- ordered LaW0.5Mo0.5N3 in Pmm2, under an applied pressure of 10 GPa: DFT (PBE) longest distance from Mo to its first shell of neighbours 1.792 Å, change in volume -9.704 %
- Sn2ZrBa3O9 in Cmmm: MACE-MPA-0+D3(BJ) (machine-learned potential) lowest optical phonon at the zone centre (negative if imaginary) 77.82 cm⁻¹
- Mo2WS6 in Cm, under biaxial strain of +3% in the (001) plane: GFN1-xTB (tight binding) hole mass (harmonic mean over directions) 0.860 m_e, energy relative to the unstrained cell 18.95 meV/atom, mean in-plane stress, positive in tension 5.579 GPa
- Fe3Sb in Pm-3m: SevenNet-l3i5 (machine-learned potential) bulk modulus 133 GPa
- GeSi2O6 in C222: DFT (PBEsol) volume 14.6 Å³ per atom
- trigonal Te in P3121, +1% biaxial strain in the (0001) plane: DFT (PBE) energy relative to the unstrained cell 0.425 meV/atom, mean in-plane stress, positive in tension 0.213 GPa
- Ca4PSbO in I4mm: MACE-MPA-0 (machine-learned potential) volume 24.5 Å³ per atom
- Ni2MnIn in Fm-3m, -2.4% biaxial strain in the (001) plane: PET-OMat-S (machine-learned potential) energy relative to the unstrained cell -0.727 meV/atom, mean in-plane stress, positive in tension 0.239 GPa
- AlB7P8 in Imm2, under an applied pressure of 1 GPa: r²SCAN+rVV10 calculated band gap 0.00 eV
- Ni3Co3Cd2C2 in P-4m2: PET-OMat-S (machine-learned potential) (remark: without LO-TO splitting) highest zone-center phonon 630 cm⁻¹
- GaBaBO3H2 in P63/m, at the lattice parameters of BaGaBO3F2: vdW-DF calculated smallest direct gap 4.193 eV
- Hf2ScCsO6 in Amm2: r2SCAN meta-GGA formation energy -3.37 eV per atom
- KEuHfCrO6 in F-43m: DFT (PBEsol) largest spin moment on one atom 6.468 μB
- WCePb2S6 in P4/mmm: r2SCAN meta-GGA (remark: doubtful: it includes the strain energy of another functional's geometry) formation energy -0.61 eV per atom
- ordered Ga0.5Al0.5Sb in P3m1: vdW-DF (remark: without LO-TO splitting) highest zone-center phonon 298 cm⁻¹
- Cd7S4Se3 in R3m: PBEsol+D3(BJ) calculated smallest direct gap 0.761 eV